{"formula": "monoclinic HfO2", "case": "point defect H_i, charge 0, spin 1/2, about C1 symmetry, nucleus: O with 4 Hf at 2.14 to 2.26 Å, 2.47 Å from the atom with the most spin", "xc": "HSE06", "remark": "this charge is never the stable one; the sign means little, as η is near 1", "¹⁷O quadrupole coupling constant [MHz]": 0.67, "asymmetry parameter η": 0.93}
{"formula": "α-quartz SiO2", "sg": "P3221", "case": "B on Si's site next to interstitial F, charge -1, spin 1/2, about C1 symmetry, nucleus: O with 2 Si at 1.68 to 1.85 Å, 2.01 Å from the atom with the most spin", "xc": "DD-PBE0 on HSE06 geometries", "remark": "the sign means little, as η is near 1", "¹⁷O quadrupole coupling constant [MHz]": 7.86}
{"formula": "corundum (Al2O3)", "case": "Si_Al-V_O complex, charge -2, spin 1/2, about C1 symmetry, nucleus: O with 4 Al at 1.85 to 1.97 Å, 2.96 Å from the atom with the most spin", "xc": "r2SCAN on HSE06 geometries", "¹⁷O quadrupole coupling constant [MHz]": 1.80, "local spin population from Voronoi analysis [electrons]": 0.035}
{"formula": "InGaZnO4", "sg": "P2/m", "case": "Sn on Ga's site next to a vacancy of Zn, Ga and Zn ordered in rows, charge 0, spin 1/2, about C1 symmetry, nucleus: O with 1 Zn at 2.01 Å and 3 In at 2.14 to 2.18 Å, 2.72 Å from the atom with the most spin", "xc": "DD-PBE0 on HSE06 geometries", "remark": "this charge is never the stable one; the sign means little, as η is near 1", "¹⁷O quadrupole coupling constant [MHz]": 1.13}